DFT results

15R-zinc sulfide [R3m] | GGA-PBEsol | electron effective mass m*: 0.17 mₑ; vs measured: ZnS (phase not stated): electron mass 0.28 m_e (300 K)
In$_3$Pt$_4$Y$_2$ [P$\bar{3}$m1] | SevenNet-l3i5 (machine-learned potential) (remark: doubtful: it relaxed to a cell whose proportions differ from the given one's by over 8%) | single-crystal elastic constant C11: 156.2 GPa | single-crystal elastic constant C12: 108.1 GPa | single-crystal elastic constant C13: 75.12 GPa | single-crystal elastic constant C33: 102.6 GPa | single-crystal elastic constant C44: -267.3 GPa
TaTi$_3$C$_3$ [Cmcm], -0.8% biaxial strain in the (010) plane | r²SCAN | distance from Ta to its farthest first-shell neighbor: 2.163 Å | ε$_{zz}$ (z normal to the (010) plane): 0.514 %
Sn$_6$Si$_3$C [I$\bar{4}$m2], at 2 GPa | DFT-LDA (remark: doubtful) | mean density of states in a window of roughly ±0.2 eV centred on E$_F$: 0.190 states/eV per atom
V$_2$MoBaO$_8$ [P$\bar{3}$m1] | HSE12 | net spin moment: 0.2 μB per atom
AlNbO4 [P21212] | optPBE-vdW | polycrystalline transverse sound velocity: 4.539 km s⁻¹ | θ$_D$ from elastic constants: 689.2 K
NiScO$_3$ [R3c] | HSE | net spin moment: 0.2 μB per atom
BiInTlH [P3m1] | TASK | m$_h$* (harmonic average over directions): 0.295 mₑ
Li14MnCuO9 [P3], +3% biaxial strain in the (0001) plane, other dimensions held | HSE | largest atomic spin magnetic moment: 4.030 Bohr magnetons
Pd2In3 [P-3m1], -1% biaxial strain in the (10-10) plane | GGA-PBEsol | volume per atom: 19 Å^3/atom
Ba3SnHf2O9 [P4/mmm], at 1.5 GPa | mBJ | m$_h$* (harmonic average over directions): 1.957 mₑ
NbTiO$_4$ [I$\bar{4}$m2] | GGA-PBEsol | volume per atom: 12 Å^3/atom